Simulation summary

rhombohedral Ti2V2CN3 [#166] by DFT (PBEsol) (remark: without LO-TO splitting) => highest zone-center phonon 695 cm-1
Ti3W2Zn, film with its surfaces parallel to the (110) planes, thickness ≈ 9 Å, Zr substituted for the outermost Ti by PBEsol+DMFT => largest lasting moment of a d shell in the paramagnet 0.128 μB, largest instantaneous moment of a d shell 1.629 μB, mass enhancement of the quasiparticles 1.039
orthorhombic FeCo3Pd3 [#44], (010) facet, d_slab = 3.5 Å by PBEsol+DMFT => calculated band gap 0.00 eV
tetragonal Ni2Cu [#141] by r2SCAN meta-GGA => density of states within about 0.4 eV of the Fermi level 0.977 states/eV per atom, spin polarisation near the Fermi level -65.92 %, largest spin moment on one atom 0.659 μB